a-SiO₂ terminated by OH at an areal density of 4.1 nm⁻², band of the antisymmetric Si-O stretch of O bonded to two Si (one mode per cell) at the reacting site after the step O-H* + SiHCl3 → O-SiHCl2* + HCl, in-plane cell area of 1.5 nm² by r2SCAN+rVV10 (remark: not checked against measurements; one small patch, and a learned potential made the glass; the product may have lower forms) → infrared intensity per cell for polarization perpendicular to the surface 210 km/mol
Ge(111) with 100% of its topmost atoms present as Ge–H (one H each), band of the bend of GeH bonded to three Ge (2 modes per cell) at the reacting site before the step Ge-H* + HfCl4 → Ge-HfCl3* + HCl, in-plane cell area of 1.2 nm² by GGA-PBEsol (remark: not checked against measurements) → infrared intensity per cell for polarization perpendicular to the surface 0.0 km/mol
HfO₂(-111) (monoclinic, hydroxylated, terminal OH 2.3/nm², bridging OH 2.3/nm²), band of the Si-O stretch of O bonded to Hf and Si (one mode per cell) at the reacting site after the step O-H* + SiMe2(NMe2)2 → O-SiMe2(NMe2)* + HNMe2, in-plane cell area of 1.3 nm² by r2SCAN+rVV10 (remark: not checked against measurements; the product may have lower forms) → infrared intensity per cell for polarization perpendicular to the surface 130 km/mol
(2×1) reconstruction of clean Si(001), band of the umbrella of SiH3 bonded to Ge (one mode per cell) at the reacting site after the step SiH4(g) → SiH3* + H* (at neighbouring atoms of two dimers in one row (bare Si and bare Ge)), in-plane cell area of 2.4 nm² by rev-vdW-DF2 (remark: not checked against measurements; the product may have lower forms) → infrared intensity per cell for polarization perpendicular to the surface 140 km/mol
β-Si3N4(0001) with 6.0 NH2 and 6.0 NH per nm², band of the wag of NH2 bonded to Hf and Si (one mode per cell) at the reacting site after the step N-H* + Hf(NEtMe)4 → N-Hf(NEtMe)3* + HNEtMe, 1.5 nm² cell by rev-vdW-DF2 (remark: not checked against measurements; the product may have lower forms) → infrared intensity per cell for polarization perpendicular to the surface 25 km/mol
bare AlN(10-10), band of the umbrella of CH3 bonded to N (mixed with the antisymmetric deformation of CH3 bonded to N; antisymmetric deformation of CH3 bonded to Si; the higher in wavenumber of 2 such; one mode per cell) at the reacting site after the step SiMe3(NMe2) → SiMe3* + NMe2*, in-plane cell area of 0.9 nm² by rev-vdW-DF2 (remark: not checked against measurements; the product may have lower forms) → infrared intensity per cell for polarization perpendicular to the surface 0.3 km/mol
hydroxylated α-Al2O3(0001), with 15.3 bridging OH per nm², band of the skeletal bend at Al bonded to six O (mixed with the Hf-O stretch of O bonded to two Al and Hf; Al-O stretch of O bonded to two Al and Hf; one mode per cell) at the reacting site after the step O-H* + HfCl4 → O-HfCl3* + HCl, 1.4 nm² cell by GGA-PBEsol (remark: not checked against measurements; the product may have lower forms; rough, from few k-points) → per-cell infrared absorption intensity summed over x and y in the surface plane 370 km/mol
4H-SiC(0001) with 1 ML of OH atop the surface Si atoms, band of the symmetric C-H stretch of CH3 bonded to Si (3 modes per cell) at the reacting site after the step O-H* + SiMe3(NMe2) → O-SiMe3* + HNMe2, in-plane cell area of 1.0 nm² by GGA-PBEsol (remark: not checked against measurements; an idealized termination; the product may have lower forms; rough, from few k-points) → per-cell infrared absorption intensity summed over x and y in the surface plane 3.8 km/mol